Relaxed structures from a DFT study of these cases:
- an O vacancy with added 2 H near the interface of monoclinic HfO2(001) on amorphous SiO2
- an O vacancy near the interface of monoclinic HfO2(001) on amorphous SiO2

They can include metastable forms and reference structures, such as a clean host or a free molecule. Learned potentials proposed many of the starting structures, and made any amorphous part.

A periodic cell (H2Hf50O177Si39), relaxed in r2SCAN:
268
Lattice="11.4649 0 0 0.1224 11.5557 0 0 0 26.6217" pbc="T T T"
O 10.494 1.842 0.098
O 0.528 4.094 0.053
O 2.876 8.661 0.095
O 7.936 8.852 0.112
O 3.452 11.336 0.092
O 1.17 6.747 0.211
O 6.143 4.184 0.298
O 2.776 2.313 0.511
O 9.65 5.311 0.54
O 0.585 9.33 0.52
O 7.452 0.263 0.625
Hf 5.678 11.418 0.691
O 5.452 7.034 0.762
Hf 3.541 6.802 0.964
Hf 9.991 9.038 0.98
Hf 0.778 2.255 1.221
Hf 7.752 4.514 1.236
Hf 9.121 0.809 1.403
Hf 4.726 3.212 1.392
Hf 0.135 5.604 1.589
Hf 2.408 10.12 1.555
Hf 6.821 8.009 1.682
O 1.193 0.337 1.775
O 8.303 2.708 1.795
O 3.609 4.917 1.753
O 5.855 9.751 1.895
O 10.631 7.377 2.001
O 5.476 1.467 2.369
O 10.131 10.713 2.399
O 0.917 3.794 2.544
O 7.749 6.189 2.46
O 3.293 8.381 2.573
O 10.814 1.772 2.736
O 8.613 8.696 2.725
O 6.295 4.046 2.819
O 1.685 6.302 2.82
O 3.86 10.992 2.783
O 3.55 2.879 3.237
O 10.341 5.15 3.241
O 8.148 0.588 3.292
O 1.251 9.766 3.277
O 5.892 7.609 3.501
Hf 0.216 0.031 3.655
Hf 7.145 2.322 3.688
Hf 2.628 4.647 3.7
Hf 9.501 7.002 3.714
Hf 4.84 9.38 3.758
Hf 3.979 1.079 4.036
Hf 1.78 7.963 4.137
Hf 8.667 10.328 4.103
Hf 10.865 3.381 4.152
Hf 6.324 5.715 4.173
O 1.94 0.813 4.412
O 8.856 3.087 4.481
O 4.328 5.421 4.475
O 6.655 10.063 4.462
O 11.232 7.603 4.559
O 5.873 1.344 5.041
O 1.32 3.669 5.101
O 8.226 5.962 5.112
O 10.554 10.582 5.05
O 3.655 8.284 5.167
O 11.154 1.502 5.336
O 6.602 3.812 5.384
O 2.075 6.117 5.41
O 8.952 8.419 5.373
O 4.377 10.759 5.36
O 3.6 2.074 5.911
O 1.372 9.011 5.929
O 8.287 11.309 5.94
O 10.503 4.408 5.953
O 5.964 6.624 6.053
Hf 1.597 1.761 6.291
Hf 8.485 4.088 6.338
Hf 10.854 8.671 6.341
Hf 6.284 10.992 6.309
Hf 3.936 6.395 6.38
Hf 9.908 0.457 6.712
Hf 5.321 2.779 6.719
Hf 0.785 5.093 6.769
Hf 7.709 7.375 6.792
Hf 3.109 9.696 6.762
O 8.93 2.25 7.08
O 4.372 4.564 7.138
O 6.724 9.155 7.109
O 2.141 11.484 7.058
O 11.334 6.898 7.204
O 6.218 1.082 7.665
O 1.668 3.383 7.714
O 10.892 10.32 7.659
O 8.584 5.68 7.76
O 4.008 7.992 7.772
O 0.103 1.332 7.95
O 7.011 3.664 7.996
O 2.454 5.952 8.04
O 9.368 8.234 8.031
O 4.797 10.556 7.954
O 8.84 0.136 8.531
O 2.02 9.348 8.532
O 4.292 2.466 8.556
O 11.174 4.758 8.574
O 6.657 7.053 8.676
Hf 7.904 1.922 8.896
Hf 5.675 8.838 8.947
Hf 1.081 11.16 8.915
Hf 3.334 4.243 8.977
Hf 10.272 6.557 9.031
Hf 4.734 0.643 9.32
Hf 0.197 2.948 9.357
Hf 7.097 5.229 9.43
Hf 9.4 9.893 9.367
Hf 2.497 7.59 9.453
O 2.727 0.292 9.678
O 9.639 2.602 9.725
O 7.415 9.505 9.753
O 5.089 4.925 9.869
O 0.534 7.163 9.915
O 11.265 10.153 10.236
O 6.638 0.879 10.264
O 2.057 3.204 10.317
O 8.948 5.541 10.4
O 4.438 7.759 10.398
O 5.164 10.251 10.538
O 0.463 1.036 10.564
O 7.343 3.359 10.571
O 2.823 5.645 10.645
O 9.716 7.984 10.719
O 4.376 1.617 11.118
O 11.289 4.083 11.15
O 2.113 8.856 11.126
O 8.949 10.986 11.136
Hf 2.335 1.231 11.527
Hf 9.275 3.622 11.534
O 6.708 6.147 11.52
Hf 4.713 5.952 11.629
Hf 7.072 10.384 11.649
Hf 0.148 8.341 11.731
Hf 10.566 0.071 11.941
Hf 6.247 2.144 11.88
Hf 3.861 9.493 11.915
Hf 1.573 4.615 12.029
H 10.241 2.069 12.099
Hf 8.527 7.004 12.136
O 7.602 8.694 12.44
O 2.991 11.156 12.369
O 5.132 3.827 12.588
O 1.442 6.913 12.635
O 2.587 2.905 12.837
O 11.004 9.866 12.768
O 7.077 0.511 12.945
O 8.06 2.667 12.913
O 4.02 7.723 12.995
O 9.239 5.013 13.054
O 5.418 10.382 13.138
O 0.639 0.684 13.244
O 10.43 7.093 13.186
O 3.304 5.409 13.262
Si 4.046 3.056 13.558
O 0.41 4.757 13.629
Si 2.736 6.901 13.602
Si 8.513 1.2 13.678
O 4.803 1.55 13.651
Si 10.538 5.581 13.898
O 1.606 9.81 14.306
Si 5.189 11.543 14.261
O 7.958 6.762 14.483
Si 0.827 11.275 14.531
H 7.782 5.823 14.62
O 3.868 3.506 15.061
O 2.377 7.4 15.104
O 3.924 11.012 15.089
O 10.841 10.957 15.225
O 8.173 1.591 15.289
O 9.034 8.947 15.427
O 6.118 0.156 15.466
O 10.29 5.361 15.499
Si 1.653 8.779 15.57
O 1.547 0.416 15.755
Si 8.228 7.631 15.883
O 0.111 8.547 15.995
Si 10.373 9.646 16.029
Si 6.884 1.343 16.241
Si 2.927 11.121 16.332
O 5.985 2.713 16.412
Si 4.601 3.563 16.485
O 6.777 7.895 16.473
O 2.458 9.598 16.728
O 4.793 5.147 16.776
Si 10.243 5.761 17.069
O 9.013 6.827 17.056
O 3.531 2.98 17.535
O 0.171 6.433 17.52
O 10.046 10.043 17.544
O 3.449 0.323 17.597
O 7.165 0.797 17.748
O 4.564 7.696 17.672
Si 6.051 8.341 17.84
Si 4.21 6.126 17.937
O 6.278 9.921 17.913
O 2.633 5.961 18.147
O 9.985 4.601 18.206
Si 3.076 1.696 18.385
O 1.492 1.712 18.67
Si 1.187 6.286 18.764
Si 6.995 11.107 18.759
Si 10.004 10.508 19.077
O 6.644 7.709 19.22
O 10.756 0.294 19.27
O 4.994 5.65 19.266
O 8.427 10.706 19.433
O 1.231 7.646 19.615
O 3.94 1.753 19.733
Si 10.686 4.301 19.677
O 0.647 5.076 19.692
Si 0.348 1.401 19.777
O 5.905 11.39 19.913
O 10.944 2.742 19.964
O 10.698 9.365 19.996
Si 6.146 6.431 20.078
O 7.397 5.463 20.333
Si 0.688 8.857 20.513
O 1.807 10.042 20.45
Si 4.773 0.792 20.72
O 9.796 4.823 20.927
O 1.111 0.92 21.144
O 5.467 6.829 21.502
O 5.786 1.708 21.568
Si 8.333 4.997 21.567
Si 2.152 11.187 21.564
O 3.747 11.531 21.559
O 5.22 4.205 21.996
O 7.742 3.576 22.142
O 0.539 8.415 22.068
Si 6.236 3.004 22.394
Si 5.031 5.706 22.586
O 8.303 6.167 22.714
O 1.67 10.583 23.009
O 3.538 5.844 23.118
Si 0.717 9.3 23.412
O 6.074 2.508 23.934
O 6 5.831 23.875
O 10.741 9.783 23.943
Si 7.395 6.601 24.01
O 10.142 0.69 24.317
O 7.121 8.168 24.258
O 11.233 2.987 24.414
O 1.697 4.693 24.362
O 8.263 10.428 24.499
O 3.541 1.443 24.592
Si 3.206 5.19 24.575
O 1.324 8.399 24.605
O 10.696 5.505 24.759
Si 9.798 10.762 24.797
Si 4.81 2.45 24.919
O 4.129 3.904 24.944
Si 0.322 4.364 25.066
Si 11.094 1.609 25.2
O 8.137 6.028 25.338
Si 7.265 9.421 25.299
O 1.131 1.07 25.66
O 3.442 6.239 25.72
O 5.932 10.204 25.723
Si 9.686 6.225 25.791
Si 2.761 1.105 25.978
O 10.137 7.737 26.007
Si 1.375 8.231 26.204
O 5.217 1.845 26.386
O 9.972 10.772 26.414

A periodic cell (H2Hf50O177Si39, charge +1, net moment 1 μB), relaxed in r2SCAN:
268
Lattice="11.4649 0 0 0.1224 11.5557 0 0 0 26.6217" pbc="T T T"
O 0.53 4.08 0.041
O 10.489 1.836 0.089
O 2.888 8.646 0.088
O 7.943 8.846 0.101
O 3.449 11.322 0.083
O 1.185 6.731 0.212
O 6.148 4.162 0.291
O 2.783 2.297 0.509
O 9.653 5.297 0.528
O 0.595 9.313 0.514
O 7.454 0.26 0.613
O 5.473 7.014 0.741
Hf 5.681 11.406 0.668
Hf 3.562 6.785 0.934
Hf 10.001 9.021 0.964
Hf 0.781 2.24 1.202
Hf 7.76 4.5 1.22
Hf 9.127 0.792 1.385
Hf 4.727 3.195 1.371
Hf 2.415 10.105 1.54
Hf 0.14 5.585 1.57
O 3.618 4.907 1.748
Hf 6.834 7.997 1.661
O 1.194 0.318 1.766
O 8.312 2.697 1.798
O 5.864 9.736 1.884
O 10.642 7.36 1.996
O 5.484 1.459 2.363
O 7.759 6.175 2.448
O 10.141 10.7 2.398
O 0.925 3.779 2.533
O 3.301 8.363 2.564
O 10.821 1.758 2.729
O 8.624 8.681 2.714
O 6.306 4.035 2.813
O 1.681 6.282 2.823
O 3.869 10.979 2.769
O 3.557 2.865 3.228
O 10.338 5.125 3.228
O 8.149 0.568 3.276
O 1.262 9.749 3.274
O 5.9 7.591 3.486
Hf 0.226 0.014 3.637
Hf 7.157 2.306 3.668
Hf 2.635 4.631 3.681
Hf 9.51 6.982 3.693
Hf 4.851 9.361 3.732
Hf 3.994 1.065 4.013
Hf 10.874 3.364 4.134
Hf 1.788 7.942 4.115
Hf 8.685 10.314 4.081
Hf 6.333 5.701 4.151
O 1.953 0.808 4.394
O 8.87 3.046 4.5
O 4.335 5.404 4.472
O 6.672 10.042 4.454
O 11.241 7.578 4.556
O 5.885 1.327 5.036
O 10.566 10.558 5.045
O 1.324 3.647 5.094
O 8.232 5.941 5.099
O 3.667 8.258 5.155
O 11.163 1.479 5.328
O 4.389 10.737 5.341
O 6.616 3.797 5.381
O 2.078 6.092 5.413
O 8.963 8.403 5.362
O 3.617 2.059 5.906
O 10.516 4.403 5.945
O 1.387 8.981 5.925
O 8.302 11.322 5.922
O 5.973 6.615 6.041
Hf 1.613 1.754 6.257
Hf 8.501 4.075 6.325
Hf 10.87 8.648 6.319
Hf 6.302 10.983 6.276
Hf 3.946 6.376 6.36
Hf 9.925 0.432 6.695
Hf 5.339 2.768 6.703
Hf 3.133 9.666 6.726
Hf 0.791 5.076 6.763
Hf 7.713 7.369 6.757
O 2.15 11.455 7.019
O 9.004 2.259 7.14
O 4.394 4.553 7.137
O 6.744 9.153 7.103
O 11.335 6.876 7.218
O 10.91 10.301 7.646
O 6.251 1.071 7.666
O 1.678 3.372 7.704
O 8.587 5.687 7.739
O 4.031 7.975 7.765
O 0.127 1.312 7.937
O 4.811 10.55 7.925
O 7.045 3.648 7.989
O 2.467 5.936 8.037
O 9.372 8.23 8.022
O 8.847 0.097 8.526
O 2.05 9.327 8.523
O 4.324 2.461 8.551
O 11.151 4.71 8.6
O 6.675 7.066 8.668
Hf 1.133 11.14 8.846
Hf 7.944 1.897 8.896
Hf 5.687 8.836 8.927
Hf 3.352 4.235 8.962
Hf 10.258 6.548 9.022
Hf 4.773 0.622 9.268
Hf 0.206 2.905 9.332
Hf 9.393 9.846 9.343
Hf 7.093 5.237 9.388
Hf 2.525 7.564 9.44
O 2.766 0.312 9.614
O 7.421 9.553 9.748
O 9.668 2.443 9.888
O 5.11 4.93 9.863
O 0.556 7.087 9.905
O 11.295 10.127 10.188
O 6.663 0.857 10.282
O 2.05 3.198 10.292
O 8.961 5.449 10.34
O 4.456 7.761 10.397
O 0.517 0.993 10.536
O 7.322 3.359 10.546
O 5.152 10.256 10.515
O 2.862 5.62 10.645
O 9.72 7.928 10.723
O 4.407 1.622 11.083
O 2.112 8.8 11.125
O 11.29 3.951 11.203
O 8.996 11.021 11.184
Hf 2.392 1.247 11.459
Hf 9.245 3.772 11.463
O 6.745 6.15 11.526
Hf 4.747 5.959 11.631
Hf 7.059 10.454 11.619
Hf 0.147 8.164 11.711
Hf 6.221 2.179 11.83
Hf 10.843 11.387 11.778
Hf 3.849 9.483 11.894
Hf 1.612 4.606 12.048
O 2.927 11.144 12.305
H 10.712 2.398 12.447
Hf 8.428 7.053 12.403
O 7.567 8.796 12.417
O 5.143 3.837 12.574
O 1.494 6.818 12.599
O 11.034 9.745 12.713
O 2.615 2.896 12.807
O 8.096 2.733 12.884
O 7.138 0.561 12.993
O 4.024 7.725 12.994
O 9.328 4.967 13.064
O 5.4 10.475 13.092
O 0.534 0.674 13.214
O 10.511 7.049 13.191
O 3.351 5.39 13.286
H 9.583 0.801 13.618
O 4.832 1.584 13.626
Si 4.052 3.086 13.566
O 0.456 4.72 13.633
Si 2.76 6.881 13.612
Si 8.268 1.422 13.825
Si 10.584 5.55 13.943
Si 5.022 0.022 14.262
O 1.563 9.849 14.297
O 8.049 6.906 14.358
Si 0.769 11.296 14.534
O 3.85 11.074 15.036
O 3.813 3.461 15.074
O 2.327 7.426 15.072
O 10.758 10.974 15.153
O 8.032 1.723 15.391
O 6.076 0.175 15.47
O 10.393 5.342 15.536
Si 1.607 8.806 15.556
O 8.953 9.059 15.56
O 1.479 0.443 15.751
Si 8.192 7.627 15.78
O 11.532 8.598 15.983
Si 10.332 9.702 16.073
Si 2.878 11.151 16.311
Si 6.744 1.349 16.353
O 6.729 7.844 16.404
O 5.834 2.681 16.537
Si 4.472 3.571 16.535
O 2.437 9.622 16.697
O 4.691 5.149 16.764
O 8.984 6.834 16.978
Si 10.223 5.805 17.082
O 3.435 0.359 17.545
O 3.369 3.011 17.563
O 0.111 6.537 17.577
O 10.174 10.216 17.575
O 4.536 7.7 17.656
O 7.107 0.764 17.805
Si 6.049 8.297 17.784
Si 4.159 6.144 17.937
O 6.27 9.883 17.884
O 2.583 5.994 18.131
O 9.987 4.638 18.22
Si 3.021 1.682 18.403
O 1.452 1.596 18.73
Si 1.163 6.354 18.784
Si 6.959 11.034 18.788
Si 9.996 10.531 19.138
O 4.958 5.642 19.249
O 6.643 7.666 19.168
O 8.399 10.638 19.431
O 10.662 0.336 19.481
O 1.288 7.712 19.63
O 3.953 1.723 19.703
Si 10.688 4.351 19.691
O 0.633 5.151 19.723
Si 0.32 1.419 19.881
O 5.862 11.308 19.937
O 10.981 2.803 19.988
Si 6.131 6.41 20.048
O 10.691 9.348 20.002
O 7.372 5.432 20.319
Si 0.695 8.896 20.527
O 1.77 10.122 20.48
Si 4.769 0.773 20.72
O 9.786 4.853 20.938
O 1.104 0.984 21.251
O 5.813 1.7 21.518
O 5.463 6.815 21.478
O 3.615 0.012 21.596
Si 8.316 4.997 21.558
Si 2.14 11.232 21.62
O 5.218 4.188 21.984
O 7.743 3.572 22.142
O 0.554 8.433 22.076
Si 6.239 2.989 22.369
Si 5.028 5.694 22.563
O 8.283 6.169 22.702
O 3.534 5.824 23.098
O 1.677 10.592 23.057
Si 0.727 9.3 23.427
O 6.063 2.473 23.904
O 5.986 5.825 23.864
Si 7.382 6.591 23.999
O 10.749 9.765 23.966
O 10.142 0.678 24.311
O 7.115 8.159 24.254
O 11.228 2.978 24.401
O 1.702 4.675 24.355
O 8.265 10.421 24.496
O 3.532 1.426 24.58
Si 3.212 5.17 24.553
O 1.333 8.376 24.604
O 10.7 5.497 24.748
Si 9.799 10.754 24.796
Si 4.807 2.428 24.895
O 4.133 3.885 24.938
Si 0.323 4.352 25.05
Si 11.09 1.603 25.189
O 8.133 6.018 25.328
Si 7.268 9.41 25.286
O 1.127 1.073 25.668
O 3.45 6.22 25.702
O 5.933 10.19 25.715
Si 9.683 6.21 25.775
Si 2.761 1.093 25.969
O 10.141 7.718 26.007
Si 1.387 8.213 26.199
O 5.216 1.825 26.368
O 9.971 10.767 26.417

A periodic cell (H2Hf50O177Si39, charge +1, net moment 1 μB), relaxed in r2SCAN:
268
Lattice="11.4649 0 0 0.1224 11.5557 0 0 0 26.6217" pbc="T T T"
O 0.533 4.083 0.042
O 10.493 1.836 0.09
O 2.89 8.649 0.084
O 7.947 8.838 0.097
O 3.455 11.326 0.083
O 1.19 6.735 0.211
O 6.167 4.167 0.3
O 2.794 2.303 0.512
O 9.657 5.302 0.523
O 0.6 9.32 0.514
O 7.457 0.254 0.63
O 5.476 7.018 0.745
Hf 5.685 11.403 0.679
Hf 3.565 6.789 0.938
Hf 10.007 9.024 0.964
Hf 0.789 2.247 1.202
Hf 7.776 4.5 1.233
Hf 9.136 0.792 1.391
Hf 4.743 3.198 1.376
Hf 2.425 10.111 1.537
Hf 0.151 5.592 1.572
O 3.634 4.91 1.748
Hf 6.845 7.992 1.663
O 1.204 0.323 1.762
O 8.322 2.695 1.802
O 5.882 9.733 1.889
O 10.651 7.364 1.995
O 5.501 1.464 2.372
O 10.154 10.704 2.399
O 0.939 3.786 2.531
O 7.775 6.177 2.459
O 3.317 8.372 2.563
O 10.833 1.768 2.726
O 8.635 8.685 2.713
O 6.322 4.039 2.827
O 1.701 6.291 2.816
O 3.89 10.987 2.761
O 3.576 2.871 3.23
O 10.359 5.137 3.235
O 8.173 0.577 3.294
O 1.28 9.759 3.273
O 5.916 7.593 3.492
Hf 0.24 0.022 3.632
Hf 7.179 2.313 3.68
Hf 2.657 4.639 3.678
Hf 9.524 6.99 3.698
Hf 4.869 9.367 3.733
Hf 4.02 1.071 4.013
Hf 10.89 3.372 4.134
Hf 1.808 7.952 4.115
Hf 8.698 10.313 4.084
Hf 6.353 5.706 4.164
O 1.975 0.817 4.387
O 8.884 3.082 4.488
O 4.355 5.409 4.477
O 11.26 7.594 4.549
O 6.685 10.05 4.456
O 5.911 1.331 5.047
O 10.583 10.567 5.04
O 1.344 3.662 5.087
O 8.255 5.948 5.114
O 3.689 8.267 5.157
O 11.179 1.487 5.314
O 4.407 10.747 5.34
O 6.637 3.807 5.406
O 2.102 6.111 5.407
O 8.977 8.408 5.36
O 3.644 2.072 5.904
O 1.408 8.996 5.922
O 8.322 11.288 5.941
O 10.538 4.392 5.964
O 5.994 6.623 6.051
Hf 1.637 1.765 6.239
Hf 8.521 4.079 6.341
Hf 10.887 8.67 6.311
Hf 6.32 10.984 6.286
Hf 3.97 6.391 6.363
Hf 9.939 0.443 6.686
Hf 5.363 2.77 6.716
Hf 3.154 9.679 6.726
Hf 0.816 5.105 6.754
Hf 7.736 7.372 6.77
O 2.181 11.472 7.014
O 8.944 2.226 7.073
O 4.429 4.566 7.14
O 6.753 9.148 7.108
O 11.353 6.9 7.202
O 10.934 10.314 7.642
O 6.274 1.072 7.682
O 1.722 3.392 7.686
O 8.617 5.687 7.765
O 4.053 7.992 7.771
O 0.161 1.337 7.902
O 4.832 10.561 7.934
O 2.499 5.958 8.037
O 9.387 8.243 8.011
O 7.067 3.654 8.05
O 8.899 0.128 8.546
O 2.071 9.352 8.521
O 4.349 2.471 8.558
O 11.235 4.772 8.597
O 6.703 7.068 8.694
Hf 1.151 11.164 8.836
Hf 7.966 1.898 8.905
Hf 5.707 8.847 8.94
Hf 3.402 4.26 8.962
Hf 10.284 6.571 9.017
Hf 4.796 0.633 9.284
Hf 0.296 2.941 9.273
Hf 9.417 9.851 9.347
Hf 7.138 5.252 9.439
Hf 2.542 7.593 9.441
O 2.785 0.328 9.627
O 9.727 2.623 9.65
O 7.427 9.592 9.745
O 5.143 4.929 9.89
O 0.569 7.147 9.9
O 11.319 10.177 10.184
O 6.674 0.881 10.31
O 2.126 3.219 10.286
O 9.003 5.5 10.397
O 4.471 7.782 10.408
O 0.528 1.054 10.507
O 5.168 10.28 10.527
O 2.878 5.662 10.647
O 7.418 3.354 10.674
O 9.724 7.992 10.696
O 4.428 1.641 11.105
O 2.132 8.843 11.127
O 11.372 3.961 11.163
O 9.005 10.997 11.16
Hf 9.422 3.703 11.381
Hf 2.4 1.278 11.457
O 6.743 6.16 11.525
Hf 4.738 5.984 11.64
Hf 7.096 10.518 11.62
Hf 0.146 8.225 11.705
Hf 10.827 11.487 11.748
Hf 6.216 2.214 11.878
Hf 3.858 9.527 11.904
Hf 1.641 4.631 12.045
Hf 8.408 7.09 12.336
O 2.943 11.184 12.329
O 7.556 8.816 12.396
O 5.08 3.876 12.557
O 1.472 6.876 12.617
O 10.987 9.79 12.687
O 2.598 2.911 12.823
O 7.323 0.731 13.005
O 4.015 7.78 13.017
O 10.439 6.916 13.082
O 5.47 10.589 13.088
O 0.491 0.695 13.211
O 9.334 4.699 13.153
O 3.34 5.442 13.293
O 7.524 3.046 13.53
O 4.822 1.619 13.65
Si 4.032 3.113 13.579
O 0.484 4.716 13.627
Si 2.744 6.931 13.62
H 7.987 3.906 13.698
H 9.664 1.508 13.79
Si 10.572 5.472 13.927
Si 8.235 1.621 14.063
Si 4.989 0.064 14.289
O 8.016 6.836 14.3
O 1.508 9.849 14.288
Si 0.704 11.295 14.51
O 3.811 11.054 15.007
O 3.786 3.482 15.089
O 2.302 7.445 15.088
O 10.685 10.977 15.127
O 6.019 0.215 15.513
O 10.401 5.33 15.527
O 8.922 9.006 15.474
Si 1.56 8.817 15.556
O 1.423 0.437 15.728
O 8.049 1.63 15.667
Si 8.146 7.587 15.717
O 11.485 8.609 15.979
Si 10.262 9.693 16.035
Si 2.829 11.157 16.28
O 6.691 7.846 16.352
Si 6.664 1.335 16.487
O 5.786 2.695 16.592
Si 4.425 3.582 16.561
O 2.39 9.637 16.694
O 4.659 5.158 16.778
O 8.921 6.793 16.925
Si 10.184 5.799 17.066
O 3.411 0.38 17.49
O 10.034 10.18 17.541
O 3.317 3.026 17.586
O 11.503 6.565 17.597
O 4.506 7.699 17.645
Si 6.029 8.267 17.756
Si 4.107 6.152 17.939
O 6.244 9.849 17.909
O 6.931 0.76 17.956
O 2.526 6.011 18.095
O 9.95 4.62 18.189
Si 2.993 1.668 18.394
O 1.428 1.562 18.729
Si 1.114 6.349 18.779
Si 6.884 10.977 18.875
O 6.635 7.604 19.12
Si 9.938 10.501 19.112
O 4.879 5.649 19.267
O 10.624 0.304 19.42
O 8.352 10.612 19.471
O 3.946 1.663 19.678
Si 10.651 4.326 19.658
O 0.601 5.116 19.689
O 1.26 7.684 19.655
Si 0.268 1.389 19.852
O 10.928 2.773 19.944
Si 6.098 6.381 20.032
O 10.662 9.325 19.961
O 5.793 11.188 20.044
O 7.326 5.383 20.295
Si 0.655 8.883 20.526
O 1.731 10.109 20.486
Si 4.723 0.736 20.746
O 9.754 4.837 20.904
O 1.022 0.964 21.241
O 5.775 1.687 21.507
Si 8.287 4.973 21.532
O 5.465 6.808 21.472
O 3.541 0.034 21.631
Si 2.075 11.23 21.626
O 5.21 4.183 21.992
O 7.729 3.545 22.123
O 0.497 8.432 22.077
Si 6.223 2.971 22.359
Si 5.028 5.694 22.565
O 8.262 6.155 22.667
O 3.535 5.825 23.103
O 1.617 10.593 23.062
Si 0.684 9.29 23.432
O 6.063 2.455 23.896
O 5.986 5.835 23.864
Si 7.389 6.594 23.98
O 10.708 9.744 23.98
O 7.131 8.164 24.241
O 10.151 0.674 24.313
O 11.225 2.98 24.404
O 1.717 4.653 24.36
O 8.246 10.445 24.509
O 3.537 1.432 24.585
Si 3.222 5.166 24.558
O 1.317 8.375 24.601
O 10.721 5.505 24.747
Si 9.784 10.76 24.804
Si 4.817 2.426 24.9
O 4.155 3.889 24.942
Si 0.331 4.351 25.05
Si 11.094 1.604 25.191
O 8.152 6.021 25.299
Si 7.264 9.408 25.287
O 1.133 1.082 25.67
O 3.452 6.218 25.706
O 5.928 10.179 25.728
Si 9.694 6.213 25.768
Si 2.767 1.098 25.973
O 10.151 7.72 26.01
Si 1.386 8.217 26.197
O 5.229 1.827 26.372
O 9.966 10.773 26.424
